crystal; space group; theory; result
Hg3Cl2; #12; r²SCAN+rVV10; calculated bandgap 1.14 eV
ScMoAs; Pnma; r2SCAN meta-GGA; E_f -0.82 eV atom⁻¹